Relaxed structures from a DFT study of these cases, among others:
- the reaction 1/2 Br2(g) → Br(surface) on initially bare Cu(111), after adsorbing 1.5 Br per nm²
- the reaction Br(g) → Br(surface) on initially bare Cu(111), after adsorbing 1.5 Br per nm²
- the reaction HBr(g) → Br(surface) + 1/2 H2(g) on initially bare Cu(111), after adsorbing 1.5 Br per nm²
- the removal of one surface atom as Cu(g) on initially bare Cu(111), after adsorbing 1.5 Br per nm²
- the removal of one surface atom as CuBr(g) on initially bare Cu(111), after adsorbing 1.5 Br per nm²
- the removal of one surface atom as Cu(g) on bare Cu(111)
- the reaction 1/2 Br2(g) → Br(surface) on initially bare Cu(111), after adsorbing 4.6 Br per nm²
- the reaction Br(g) → Br(surface) on initially bare Cu(111), after adsorbing 4.6 Br per nm²

They can include metastable forms and reference structures, such as a clean host or a free molecule. Learned potentials proposed many of the starting structures, and made any amorphous part.

The starting surface (Cu60), relaxed in r2SCAN+rVV10 with the first 24 atoms held:
60
Lattice="8.7209 0 0 -4.3605 7.5525 0 0 0 28" pbc="T T F"
Cu 2.907 0 2
Cu 7.267 0 2
Cu 0.727 1.259 2
Cu 5.087 1.259 2
Cu -1.454 2.518 2
Cu 2.907 2.518 2
Cu 0.727 3.776 2
Cu 5.087 3.776 2
Cu -1.454 5.035 2
Cu 2.907 5.035 2
Cu -3.634 6.294 2
Cu 0.727 6.294 2
Cu 1.454 0 4.056
Cu 5.814 0 4.056
Cu -0.727 1.259 4.056
Cu 3.634 1.259 4.056
Cu 1.453 2.518 4.056
Cu 5.814 2.518 4.056
Cu -0.727 3.776 4.056
Cu 3.634 3.776 4.056
Cu -2.907 5.035 4.056
Cu 1.453 5.035 4.056
Cu -0.727 6.294 4.056
Cu 3.634 6.294 4.056
Cu 2.178 1.255 6.105
Cu 6.538 1.255 6.106
Cu -0.002 2.513 6.105
Cu 4.358 2.513 6.105
Cu 2.178 3.772 6.106
Cu 6.538 3.772 6.106
Cu -0.003 5.031 6.105
Cu 4.358 5.03 6.105
Cu -2.183 6.29 6.106
Cu 2.178 6.29 6.105
Cu -0.003 7.548 6.105
Cu 4.358 7.548 6.105
Cu 0.721 1.25 8.157
Cu 5.082 1.25 8.156
Cu 2.901 2.509 8.157
Cu 7.262 2.509 8.156
Cu 0.722 3.768 8.156
Cu 5.082 3.768 8.156
Cu -1.459 5.027 8.157
Cu 2.902 5.027 8.157
Cu 0.722 6.285 8.157
Cu 5.082 6.285 8.156
Cu -1.459 7.544 8.156
Cu 2.901 7.545 8.157
Cu 3.632 1.256 10.195
Cu 7.992 1.256 10.194
Cu 1.452 2.515 10.194
Cu 5.812 2.514 10.194
Cu -0.728 3.773 10.194
Cu 3.632 3.773 10.194
Cu 1.452 5.032 10.194
Cu 5.812 5.032 10.194
Cu -0.728 6.291 10.194
Cu 3.632 6.291 10.194
Cu -2.909 7.55 10.195
Cu 1.452 7.55 10.194

The surface at one coverage (BrCu60), relaxed in r2SCAN+rVV10 with the first 24 atoms held:
61
Lattice="8.7209 0 0 -4.3605 7.5525 0 0 0 28" pbc="T T F"
Cu 2.907 0 2
Cu 7.267 0 2
Cu 0.727 1.259 2
Cu 5.087 1.259 2
Cu -1.454 2.518 2
Cu 2.907 2.518 2
Cu 0.727 3.776 2
Cu 5.087 3.776 2
Cu -1.454 5.035 2
Cu 2.907 5.035 2
Cu -3.634 6.294 2
Cu 0.727 6.294 2
Cu 1.454 0 4.056
Cu 5.814 0 4.056
Cu -0.727 1.259 4.056
Cu 3.634 1.259 4.056
Cu 1.453 2.518 4.056
Cu 5.814 2.518 4.056
Cu -0.727 3.776 4.056
Cu 3.634 3.776 4.056
Cu -2.907 5.035 4.056
Cu 1.453 5.035 4.056
Cu -0.727 6.294 4.056
Cu 3.634 6.294 4.056
Cu 2.178 1.255 6.104
Cu 6.54 1.251 6.101
Cu 0.002 2.521 6.113
Cu 4.362 2.506 6.112
Cu 2.179 3.777 6.102
Cu 6.539 3.773 6.104
Cu 0.001 5.035 6.102
Cu 4.354 5.032 6.101
Cu -2.191 6.29 6.112
Cu 2.178 6.29 6.105
Cu 0 7.545 6.101
Cu 4.354 7.549 6.101
Cu 0.72 1.247 8.143
Cu 2.899 2.514 8.142
Cu 7.26 2.506 8.143
Cu 5.081 3.772 8.142
Cu -1.454 5.027 8.142
Cu -1.455 7.545 8.142
Cu 5.092 1.235 8.173
Cu 0.732 3.786 8.174
Cu 2.898 5.035 8.169
Cu 0.73 6.286 8.169
Cu 5.063 6.286 8.173
Cu 2.898 7.539 8.169
Cu 1.461 0.006 10.182
Cu 5.787 0.04 10.234
Cu -0.714 1.283 10.17
Cu 3.618 1.26 10.181
Cu 1.453 2.5 10.183
Cu 5.814 2.528 10.182
Cu 3.646 3.746 10.166
Cu -0.743 3.769 10.183
Cu -2.9 5.023 10.181
Cu 1.425 4.989 10.235
Cu -0.761 6.29 10.166
Cu 3.68 6.291 10.234
Br 2.176 6.288 12.219

The surface at one coverage (Br3Cu60), relaxed in r2SCAN+rVV10 with the first 24 atoms held:
63
Lattice="8.7209 0 0 -4.3605 7.5525 0 0 0 28" pbc="T T F"
Cu 2.907 0 2
Cu 7.267 0 2
Cu 0.727 1.259 2
Cu 5.087 1.259 2
Cu -1.454 2.518 2
Cu 2.907 2.518 2
Cu 0.727 3.776 2
Cu 5.087 3.776 2
Cu -1.454 5.035 2
Cu 2.907 5.035 2
Cu -3.634 6.294 2
Cu 0.727 6.294 2
Cu 1.454 0 4.056
Cu 5.814 0 4.056
Cu -0.727 1.259 4.056
Cu 3.634 1.259 4.056
Cu 1.453 2.518 4.056
Cu 5.814 2.518 4.056
Cu -0.727 3.776 4.056
Cu 3.634 3.776 4.056
Cu -2.907 5.035 4.056
Cu 1.453 5.035 4.056
Cu -0.727 6.294 4.056
Cu 3.634 6.294 4.056
Cu 2.183 1.256 6.104
Cu 6.543 1.255 6.107
Cu -0.004 2.518 6.104
Cu 4.364 2.515 6.103
Cu 2.176 3.769 6.107
Cu 6.534 3.777 6.104
Cu -0.004 5.037 6.103
Cu 4.357 5.026 6.102
Cu -2.185 6.295 6.107
Cu 2.174 6.286 6.102
Cu 0.004 7.548 6.104
Cu 4.357 7.546 6.105
Cu 0.723 1.253 8.118
Cu 2.9 5.024 8.149
Cu 5.09 1.253 8.15
Cu 2.92 2.512 8.161
Cu 7.255 2.525 8.161
Cu 0.715 3.785 8.161
Cu 5.084 3.77 8.191
Cu -1.46 5.035 8.15
Cu 0.723 6.288 8.191
Cu 5.076 6.273 8.161
Cu -1.441 7.545 8.161
Cu 2.894 7.533 8.161
Cu 1.437 0.021 10.145
Cu -0.7 1.255 10.145
Cu 1.437 2.489 10.145
Cu 3.593 1.255 10.211
Cu 5.829 2.515 10.206
Cu -0.71 3.74 10.212
Cu 3.624 3.757 10.203
Cu 1.441 5.018 10.203
Cu 5.802 5.047 10.205
Cu -0.737 6.305 10.206
Cu 3.649 6.322 10.209
Cu 1.469 7.548 10.205
Br 5.064 1.252 12.217
Br -1.448 5.012 12.217
Br 2.913 5.046 12.215

The surface at one coverage (Br3Cu60), relaxed in r2SCAN+rVV10 with the first 24 atoms held:
63
Lattice="8.7209 0 0 -4.3605 7.5525 0 0 0 28" pbc="T T F"
Cu 2.907 0 2
Cu 7.267 0 2
Cu 0.727 1.259 2
Cu 5.087 1.259 2
Cu -1.454 2.518 2
Cu 2.907 2.518 2
Cu 0.727 3.776 2
Cu 5.087 3.776 2
Cu -1.454 5.035 2
Cu 2.907 5.035 2
Cu -3.634 6.294 2
Cu 0.727 6.294 2
Cu 1.454 0 4.056
Cu 5.814 0 4.056
Cu -0.727 1.259 4.056
Cu 3.634 1.259 4.056
Cu 1.453 2.518 4.056
Cu 5.814 2.518 4.056
Cu -0.727 3.776 4.056
Cu 3.634 3.776 4.056
Cu -2.907 5.035 4.056
Cu 1.453 5.035 4.056
Cu -0.727 6.294 4.056
Cu 3.634 6.294 4.056
Cu 8.717 0 6.098
Cu 2.176 1.258 6.097
Cu 6.539 1.256 6.095
Cu -0.007 2.522 6.12
Cu 4.353 2.506 6.12
Cu 2.178 3.774 6.095
Cu 6.538 3.771 6.098
Cu 0.002 5.032 6.098
Cu 4.357 5.03 6.098
Cu -2.182 6.29 6.132
Cu 2.188 6.29 6.12
Cu 0.001 7.549 6.097
Cu 2.916 0.018 8.15
Cu 0.719 1.259 8.146
Cu 5.079 3.763 8.14
Cu 0.731 6.288 8.141
Cu 7.269 0.008 8.178
Cu 5.092 1.242 8.178
Cu 2.888 2.514 8.177
Cu 7.251 2.508 8.177
Cu 0.732 3.78 8.177
Cu -1.444 5.005 8.152
Cu 2.907 5.016 8.179
Cu 5.056 6.288 8.15
Cu -2.898 5.051 10.146
Cu -0.753 6.289 10.146
Cu -2.898 7.528 10.147
Cu 5.79 0.003 10.201
Cu 3.604 1.208 10.222
Cu 7.995 1.233 10.204
Cu 1.467 2.499 10.202
Cu 5.828 2.526 10.199
Cu -0.757 3.82 10.223
Cu 3.634 3.793 10.2
Cu 1.431 5.023 10.202
Cu 3.685 6.289 10.224
Br -0.007 2.523 12.214
Br 4.357 2.508 12.212
Br 2.185 6.289 12.213

The surface at one coverage (Br4Cu60), relaxed in r2SCAN+rVV10 with the first 24 atoms held:
64
Lattice="8.7209 0 0 -4.3605 7.5525 0 0 0 28" pbc="T T F"
Cu 2.907 0 2
Cu 7.267 0 2
Cu 0.727 1.259 2
Cu 5.087 1.259 2
Cu -1.454 2.518 2
Cu 2.907 2.518 2
Cu 0.727 3.776 2
Cu 5.087 3.776 2
Cu -1.454 5.035 2
Cu 2.907 5.035 2
Cu -3.634 6.294 2
Cu 0.727 6.294 2
Cu 1.454 0 4.056
Cu 5.814 0 4.056
Cu -0.727 1.259 4.056
Cu 3.634 1.259 4.056
Cu 1.453 2.518 4.056
Cu 5.814 2.518 4.056
Cu -0.727 3.776 4.056
Cu 3.634 3.776 4.056
Cu -2.907 5.035 4.056
Cu 1.453 5.035 4.056
Cu -0.727 6.294 4.056
Cu 3.634 6.294 4.056
Cu 2.177 1.258 6.103
Cu 6.538 1.258 6.103
Cu -0.003 2.512 6.105
Cu 4.358 2.512 6.105
Cu 2.181 3.773 6.103
Cu 6.541 3.773 6.103
Cu -0.003 5.034 6.103
Cu 4.357 5.034 6.103
Cu -2.183 6.289 6.105
Cu 2.177 6.289 6.105
Cu 0.001 7.549 6.103
Cu 4.361 7.549 6.103
Cu 0.724 3.771 8.137
Cu 5.084 3.771 8.137
Cu -1.457 7.547 8.137
Cu 2.904 7.547 8.137
Cu 0.724 1.253 8.174
Cu 5.084 1.253 8.174
Cu 2.903 2.512 8.174
Cu 7.264 2.512 8.173
Cu -1.457 5.029 8.174
Cu 2.904 5.029 8.174
Cu 0.723 6.288 8.174
Cu 5.083 6.288 8.174
Cu -0.725 1.262 10.193
Cu 3.635 1.262 10.193
Cu 1.456 2.506 10.193
Cu 5.816 2.506 10.192
Cu -0.738 3.773 10.192
Cu 3.622 3.773 10.192
Cu -2.905 5.038 10.193
Cu 1.455 5.038 10.193
Cu -0.725 6.282 10.192
Cu 3.636 6.282 10.192
Cu -2.919 7.549 10.192
Cu 1.442 7.549 10.192
Br 0.723 3.769 12.208
Br 5.082 3.768 12.207
Br -1.458 7.545 12.208
Br 2.903 7.546 12.207

The surface at one coverage (Br6Cu60), relaxed in r2SCAN+rVV10 with the first 24 atoms held:
66
Lattice="8.7209 0 0 -4.3605 7.5525 0 0 0 28" pbc="T T F"
Cu 2.907 0 2
Cu 7.267 0 2
Cu 0.727 1.259 2
Cu 5.087 1.259 2
Cu -1.454 2.518 2
Cu 2.907 2.518 2
Cu 0.727 3.776 2
Cu 5.087 3.776 2
Cu -1.454 5.035 2
Cu 2.907 5.035 2
Cu -3.634 6.294 2
Cu 0.727 6.294 2
Cu 1.454 0 4.056
Cu 5.814 0 4.056
Cu -0.727 1.259 4.056
Cu 3.634 1.259 4.056
Cu 1.453 2.518 4.056
Cu 5.814 2.518 4.056
Cu -0.727 3.776 4.056
Cu 3.634 3.776 4.056
Cu -2.907 5.035 4.056
Cu 1.453 5.035 4.056
Cu -0.727 6.294 4.056
Cu 3.634 6.294 4.056
Cu 2.172 1.245 6.105
Cu 6.545 1.255 6.113
Cu -0.003 2.515 6.112
Cu 4.362 2.519 6.094
Cu -2.175 3.771 6.101
Cu 2.18 3.775 6.091
Cu -0.006 5.026 6.101
Cu 4.357 5.027 6.115
Cu -2.187 6.29 6.109
Cu 2.181 6.287 6.117
Cu -0.009 7.548 6.097
Cu 4.362 7.541 6.104
Cu 5.09 1.239 8.138
Cu 2.909 2.505 8.118
Cu 0.721 6.303 8.141
Cu 0.711 1.235 8.161
Cu 7.263 2.507 8.197
Cu 0.73 3.789 8.156
Cu 5.098 3.755 8.158
Cu -1.453 5.027 8.156
Cu 2.898 5.023 8.19
Cu 5.08 6.289 8.185
Cu -1.462 7.533 8.191
Cu 2.903 7.542 8.174
Cu 3.633 1.216 10.135
Cu 1.454 2.543 10.116
Cu 7.99 1.256 10.234
Cu 5.824 2.481 10.222
Cu -0.758 3.758 10.223
Cu 3.604 3.755 10.175
Cu 5.814 5.008 10.19
Cu 1.46 5.068 10.217
Cu 3.66 6.248 10.224
Cu -0.718 6.309 10.183
Cu -2.888 7.547 10.281
Br 2.064 7.471 11.53
Br 0.836 1.59 12.189
Br 4.189 2.384 12.171
Br -0.066 5.07 12.231
Cu 6.495 3.655 12.414
Br 5.111 5.754 12.371
Br 6.943 2.68 14.433

The surface at one coverage (Br6Cu60), relaxed in r2SCAN+rVV10 with the first 24 atoms held:
66
Lattice="8.7209 0 0 -4.3605 7.5525 0 0 0 28" pbc="T T F"
Cu 2.907 0 2
Cu 7.267 0 2
Cu 0.727 1.259 2
Cu 5.087 1.259 2
Cu -1.454 2.518 2
Cu 2.907 2.518 2
Cu 0.727 3.776 2
Cu 5.087 3.776 2
Cu -1.454 5.035 2
Cu 2.907 5.035 2
Cu -3.634 6.294 2
Cu 0.727 6.294 2
Cu 1.454 0 4.056
Cu 5.814 0 4.056
Cu -0.727 1.259 4.056
Cu 3.634 1.259 4.056
Cu 1.453 2.518 4.056
Cu 5.814 2.518 4.056
Cu -0.727 3.776 4.056
Cu 3.634 3.776 4.056
Cu -2.907 5.035 4.056
Cu 1.453 5.035 4.056
Cu -0.727 6.294 4.056
Cu 3.634 6.294 4.056
Cu 2.172 1.253 6.093
Cu 6.547 1.252 6.124
Cu -0.011 2.516 6.113
Cu 4.353 2.51 6.11
Cu 2.176 3.771 6.112
Cu 6.544 3.766 6.089
Cu -0.003 5.03 6.104
Cu 4.355 5.024 6.105
Cu -2.176 6.295 6.102
Cu 2.181 6.293 6.095
Cu 0.001 7.546 6.103
Cu 4.357 7.552 6.104
Cu -1.456 5.017 8.145
Cu 5.079 6.276 8.127
Cu 2.906 0.017 8.168
Cu 0.72 1.253 8.16
Cu 5.081 1.254 8.154
Cu 2.901 2.515 8.16
Cu 7.26 2.525 8.205
Cu 0.724 3.772 8.166
Cu 5.076 3.758 8.159
Cu 2.911 5.021 8.172
Cu 0.743 6.283 8.153
Cu 2.91 7.531 8.193
Cu 5.82 4.992 10.122
Cu -0.727 6.334 10.129
Cu 5.834 -0.001 10.215
Cu 7.985 1.237 10.215
Cu 3.614 1.297 10.216
Cu 1.423 2.457 10.194
Cu 5.793 2.538 10.192
Cu 1.475 5.059 10.219
Cu 3.626 6.272 10.218
Cu -2.896 7.524 10.172
Cu -0.749 3.774 10.27
Br 3.004 3.676 11.508
Br 5.143 1.29 12.242
Br -0.112 5.338 12.176
Br -3.471 6.126 12.167
Br -0.007 1.942 12.391
Cu 2.94 7.429 12.427
Br 2.484 6.413 14.422

The surface at one coverage (Br9Cu60, net moment 1.1 μB), relaxed in r2SCAN+rVV10 with the first 24 atoms held:
69
Lattice="8.7209 0 0 -4.3605 7.5525 0 0 0 28" pbc="T T F"
Cu 2.907 0 2
Cu 7.267 0 2
Cu 0.727 1.259 2
Cu 5.087 1.259 2
Cu -1.454 2.518 2
Cu 2.907 2.518 2
Cu 0.727 3.776 2
Cu 5.087 3.776 2
Cu -1.454 5.035 2
Cu 2.907 5.035 2
Cu -3.634 6.294 2
Cu 0.727 6.294 2
Cu 1.454 0 4.056
Cu 5.814 0 4.056
Cu -0.727 1.259 4.056
Cu 3.634 1.259 4.056
Cu 1.453 2.518 4.056
Cu 5.814 2.518 4.056
Cu -0.727 3.776 4.056
Cu 3.634 3.776 4.056
Cu -2.907 5.035 4.056
Cu 1.453 5.035 4.056
Cu -0.727 6.294 4.056
Cu 3.634 6.294 4.056
Cu 2.174 1.254 6.094
Cu 6.533 1.251 6.101
Cu -0.006 2.508 6.104
Cu 4.362 2.513 6.11
Cu 2.184 3.774 6.107
Cu 6.53 3.771 6.109
Cu -0.005 5.035 6.096
Cu 4.358 5.032 6.091
Cu -2.19 6.294 6.125
Cu 2.176 6.291 6.117
Cu 4.357 7.547 6.098
Cu -0.002 7.551 6.108
Cu 2.892 2.515 8.146
Cu 7.245 2.506 8.135
Cu 0.729 3.754 8.112
Cu -1.478 5.025 8.135
Cu 0.723 6.3 8.147
Cu 2.904 0.003 8.16
Cu 5.076 1.241 8.195
Cu 0.708 1.254 8.174
Cu 5.081 3.777 8.19
Cu 2.913 5.031 8.162
Cu 5.075 6.284 8.179
Cu 2.905 7.544 8.171
Cu 1.429 0.066 10.167
Cu 3.608 1.269 10.184
Cu 7.961 1.271 10.188
Cu 5.804 2.499 10.205
Cu 1.39 2.567 10.186
Cu 3.663 3.805 10.184
Br 0.037 4.941 10.216
Cu -2.883 5.011 10.218
Cu 3.648 6.29 10.212
Cu 1.399 7.525 10.212
Br -1.448 2.556 12.128
Br 2.856 2.619 12.131
Br -2.611 6.385 12.139
Br 2.292 6.51 12.219
Cu 7.079 0.75 13.982
Br 4.952 1.113 14.922
Br 0.419 0.627 15.076
Cu 5.016 3.42 15.147
Cu 4.93 5.859 15.156
Br 2.971 4.563 15.308
Br -1.747 4.697 15.311

The surface at one coverage (Br12Cu60, net moment 1.9 μB), relaxed in r2SCAN+rVV10 with the first 24 atoms held:
72
Lattice="8.7209 0 0 -4.3605 7.5525 0 0 0 28" pbc="T T F"
Cu 2.907 0 2
Cu 7.267 0 2
Cu 0.727 1.259 2
Cu 5.087 1.259 2
Cu -1.454 2.518 2
Cu 2.907 2.518 2
Cu 0.727 3.776 2
Cu 5.087 3.776 2
Cu -1.454 5.035 2
Cu 2.907 5.035 2
Cu -3.634 6.294 2
Cu 0.727 6.294 2
Cu 1.454 0 4.056
Cu 5.814 0 4.056
Cu -0.727 1.259 4.056
Cu 3.634 1.259 4.056
Cu 1.453 2.518 4.056
Cu 5.814 2.518 4.056
Cu -0.727 3.776 4.056
Cu 3.634 3.776 4.056
Cu -2.907 5.035 4.056
Cu 1.453 5.035 4.056
Cu -0.727 6.294 4.056
Cu 3.634 6.294 4.056
Cu 4.364 0.004 6.115
Cu 2.19 1.255 6.118
Cu 6.542 1.266 6.1
Cu -0.02 2.507 6.088
Cu 4.368 2.522 6.128
Cu 2.165 3.763 6.098
Cu 6.515 3.779 6.118
Cu -0.014 5.037 6.11
Cu 4.366 5.023 6.101
Cu -2.169 6.289 6.118
Cu 2.185 6.278 6.093
Cu 4.365 7.539 6.071
Cu 0.709 1.267 8.098
Cu 0.705 3.762 8.122
Cu 2.886 4.982 8.132
Cu 0.736 6.264 8.127
Cu 5.097 6.264 8.124
Cu 2.927 7.542 8.1
Cu 5.102 1.289 8.156
Cu 2.904 2.529 8.164
Cu 7.243 2.549 8.181
Cu -1.463 5.024 8.199
Cu -1.445 7.547 8.169
Cu 5.054 3.795 8.298
Cu 1.288 0.006 10.122
Cu 5.909 0.015 10.128
Cu 3.633 6.187 10.09
Cu 7.944 1.278 10.16
Cu -0.636 3.857 10.221
Cu 5.794 2.557 10.285
Cu 3.553 3.68 10.356
Cu -2.853 5.02 10.372
Br 3.604 0.218 10.571
Br 1.626 5.375 11.131
Br 1.149 2.299 11.162
Br 4.818 6.564 12.162
Br 6.514 1.208 12.255
Br -1.261 4.53 12.486
Br 3.939 3.42 12.846
Br 3.048 0.038 13.906
Cu 5.945 3.744 14.259
Cu 3.009 2.16 14.922
Cu 0.748 7.398 14.869
Br 0.773 2.547 15.334
Br 2.506 6.017 15.347
Cu 0.459 4.898 15.386
Br 5.194 2.052 15.917
Br -1.768 4.949 16.082

The surface at one coverage (Br12Cu60, net moment 1.9 μB), relaxed in r2SCAN+rVV10 with the first 24 atoms held:
72
Lattice="8.7209 0 0 -4.3605 7.5525 0 0 0 28" pbc="T T F"
Cu 2.907 0 2
Cu 7.267 0 2
Cu 0.727 1.259 2
Cu 5.087 1.259 2
Cu -1.454 2.518 2
Cu 2.907 2.518 2
Cu 0.727 3.776 2
Cu 5.087 3.776 2
Cu -1.454 5.035 2
Cu 2.907 5.035 2
Cu -3.634 6.294 2
Cu 0.727 6.294 2
Cu 1.454 0 4.056
Cu 5.814 0 4.056
Cu -0.727 1.259 4.056
Cu 3.634 1.259 4.056
Cu 1.453 2.518 4.056
Cu 5.814 2.518 4.056
Cu -0.727 3.776 4.056
Cu 3.634 3.776 4.056
Cu -2.907 5.035 4.056
Cu 1.453 5.035 4.056
Cu -0.727 6.294 4.056
Cu 3.634 6.294 4.056
Cu 4.365 0.003 6.114
Cu 2.19 1.255 6.116
Cu 6.542 1.266 6.098
Cu -0.019 2.506 6.089
Cu 4.368 2.523 6.126
Cu 2.166 3.764 6.099
Cu 6.515 3.778 6.119
Cu -0.014 5.036 6.109
Cu 4.366 5.023 6.105
Cu -2.168 6.287 6.119
Cu 2.186 6.278 6.092
Cu 4.366 7.538 6.07
Cu 0.71 1.266 8.098
Cu 0.706 3.761 8.125
Cu 2.887 4.985 8.139
Cu 0.736 6.26 8.124
Cu 5.099 6.265 8.128
Cu 2.932 7.543 8.097
Cu 5.103 1.287 8.153
Cu 2.906 2.529 8.162
Cu 7.245 2.548 8.182
Cu -1.463 5.023 8.201
Cu -1.446 7.548 8.165
Cu 5.054 3.793 8.3
Cu 1.295 0.008 10.126
Cu 5.914 0.01 10.117
Cu 3.642 6.189 10.099
Cu 7.952 1.277 10.161
Cu -0.638 3.855 10.222
Cu 5.793 2.555 10.285
Cu 3.548 3.676 10.356
Cu -2.856 5.017 10.376
Br 3.612 0.245 10.56
Br 1.628 5.379 11.136
Br 1.15 2.303 11.176
Br 6.518 1.215 12.248
Br 4.826 6.57 12.171
Br -1.265 4.532 12.484
Br 3.94 3.424 12.851
Br 3.079 0.023 13.906
Cu 5.947 3.737 14.264
Cu 3.001 2.162 14.893
Cu 0.753 7.383 14.926
Br 0.756 2.537 15.264
Cu 0.458 4.889 15.387
Br 2.512 5.999 15.389
Br 5.173 2.054 15.93
Br -1.766 4.939 16.087

The surface at one coverage (Br12Cu60, net moment 0.6 μB), relaxed in r2SCAN+rVV10 with the first 24 atoms held:
72
Lattice="8.7209 0 0 -4.3605 7.5525 0 0 0 28" pbc="T T F"
Cu 2.907 0 2
Cu 7.267 0 2
Cu 0.727 1.259 2
Cu 5.087 1.259 2
Cu -1.454 2.518 2
Cu 2.907 2.518 2
Cu 0.727 3.776 2
Cu 5.087 3.776 2
Cu -1.454 5.035 2
Cu 2.907 5.035 2
Cu -3.634 6.294 2
Cu 0.727 6.294 2
Cu 1.454 0 4.056
Cu 5.814 0 4.056
Cu -0.727 1.259 4.056
Cu 3.634 1.259 4.056
Cu 1.453 2.518 4.056
Cu 5.814 2.518 4.056
Cu -0.727 3.776 4.056
Cu 3.634 3.776 4.056
Cu -2.907 5.035 4.056
Cu 1.453 5.035 4.056
Cu -0.727 6.294 4.056
Cu 3.634 6.294 4.056
Cu -0.009 0.015 6.083
Cu 2.171 1.258 6.122
Cu 6.548 1.26 6.12
Cu -0.001 2.519 6.112
Cu 4.35 2.497 6.096
Cu -2.166 3.772 6.09
Cu 2.166 3.764 6.1
Cu 0 5.024 6.143
Cu 4.347 5.029 6.069
Cu -2.164 6.289 6.096
Cu 2.168 6.301 6.122
Cu 0.003 7.54 6.12
Cu 2.87 0.013 8.144
Cu 5.124 1.28 8.138
Cu 5.081 3.774 8.075
Cu 2.904 5.027 8.123
Cu 5.079 6.286 8.056
Cu 0.704 1.257 8.2
Cu -1.452 2.535 8.201
Cu 2.901 2.539 8.161
Cu 0.734 3.76 8.23
Cu -1.487 5.021 8.18
Cu 0.732 6.234 8.204
Cu 2.933 7.542 8.172
Cu 4.441 5.052 10.049
Br 4.363 0.066 10.127
Cu -3.017 7.396 10.13
Cu 5.728 2.663 10.167
Cu 7.904 1.312 10.266
Cu 1.471 2.421 10.262
Cu -0.672 3.831 10.27
Cu 1.613 4.912 10.283
Br 3.017 6.663 11.283
Br 3.611 3.161 11.358
Br -2.211 5.413 11.353
Br 1.233 1.003 12.304
Br 6.791 2.269 12.382
Br 0.707 4.548 12.678
Br 4.322 0.499 13.689
Cu 6.693 0.615 14.197
Cu 2.118 3.935 14.442
Cu -1.391 6.437 14.464
Cu 2.073 1.301 14.619
Br -2.698 4.851 15.329
Cu -3.868 6.873 15.282
Br 2.461 6.124 15.444
Br -0.241 1.547 15.559
Br 3.084 2.769 16.185
